Simulation summary

LAK on r²SCAN geometries gives P63mc ZnO containing 1.2×10²¹ cm⁻³ of Ga_Zn substitutional defects (2.78% of Zn sites) (periodic array of neutral dopants, at the undoped r2SCAN lattice, no spin-orbit coupling) (remark: the same calculation in HSE06 missed its lab check) a c-axis electron conductivity mass of the pristine host under equivalent rigid-band n-type doping of 0.458 m_e and a Drude effective mass transverse to the c axis of the dopant-free host with the same number of electrons in rigid bands of 0.475 m_e. r²SCAN on r²SCAN+rVV10 geometries gives reacted SiH3(NiPr2) (split into C6H16NSi (on W) and H (on W)) on bare W(110) (coverage 0.88 per nm²) (remark: other products may be lower) a surface work function in the presence of the adsorbate of 3.90 eV. PBEsol ΔSCF on r²SCAN+rVV10 geometries gives a surface Al atom (bonded to F and 3 O, and to C of the adsorbate; 1.4 Å below the adsorbate-free surface's top heavy atom) beside intact adsorbed AlEt3 on amorphous Al₂O₃ with 7.2 F atoms/nm² (coverage 0.90 per nm²) (remark: its lab check passed, but had no case like this; one small patch, and a learned potential made the glass; the surface is metastable, as it has a lower form; partly dissociated, with a bond stretched by over 18%; its calibration, in a metal, may not carry over; a bond of the surface opens) a BE(Al 2p3/2) relative to E_vac of the surface prior to adsorption (single-line experimental calibration) of 80.59 eV. r²SCAN+rVV10 predicts that the reaction SiH2* → SiH* + H* (decomposition of an adsorbed fragment; the group's H moves to a surface Si atom that is bonded to its site) bridging neighbouring atoms of two dimers in one row (Si and Ge) on clean Si(001)-(2×1) apart from the reaction site (2.36 nm² cell) has a ZPE correction to E_a of -0.08 eV. DD-PBE0 on HSE06 geometries gives substitutional Au paired with a F interstitial defect in diamond cubic Si (charge -1, spin 1/2, about Cs symmetry, nucleus: Si with 4 Si at 2.36 Å, 3.8 Å from the atom with the most spin, mean of 2 alike) (remark: sensitive to the k-mesh; rough, as it's sensitive to the k-mesh; the isotropic part lacks core polarization) a ²⁹Si Fermi contact term of -16.5 MHz and a ²⁹Si anisotropic hyperfine parameter b (with A∥ = a + 2b) of -2.23 MHz. detailed balance with unit sticking on RPBE//rev-vdW-DF2 gives HfBr₃(ads) on HfSi(210) (Si-term., b < c < a) (remark: the same calculation in rev-vdW-DF2 missed its lab check on binding energies) a log10 k_des(200 °C) in s⁻¹ of -8.4, a log10 k_des(300 °C) in s⁻¹ of -3.8 and a log10 k_des(400 °C) in s⁻¹ of -0.7. harmonic transition-state theory on r²SCAN+rVV10//rev-vdW-DF2 predicts that the reaction BC* → B* + C* on Si-terminated IrSi(011) (axes b < a < c) (remark: the same calculation in rev-vdW-DF2 missed its lab check on barriers) has a common logarithm of the rate constant of the back reaction in s⁻¹ per site, at 300 °C and unit coverages of 7.5. HSE06+rVV10 on r²SCAN+rVV10 geometries predicts that one Co atom on free-standing monolayer 1H-MoSe2 with one Mo vacancy (where it lands, in a periodic sheet of 80 atoms) has a highest occupied eigenvalue aligned to the electrostatic vacuum potential on the atom's side of -5.46 eV and an energy of the lowest unoccupied state referenced to the atom-side vacuum level of -4.59 eV.